crystal; theory; remark; result
a-Sb53Te47; r2SCAN+rVV10; a learned potential made the glass; "density ρ 5.942 g cm⁻³; E-modulus 23.0 GPa; ΔE_form 0.0353 eV/atom"
amorphous N49Si46B5 at 2.811 g/cm³; r²SCAN; a learned potential made the glass; total dielectric constant (electronic + ionic) 10.0
a-Ge13Sb9Te71Se7; r2SCAN with HSE06's shift; a learned potential made the glass; refractive index at 1550 nm 4.557
a-(In2O3)0.527(SiO2)0.244(WO3)0.137(MgO)0.092; r2SCAN+rVV10; a learned potential made the glass; "density ρ 6.097 g cm⁻³; E-modulus 96.3 GPa; average coordination number of the cations 5.34; mean bond length 2.063 Å; ΔE_form -2.10 eV/atom"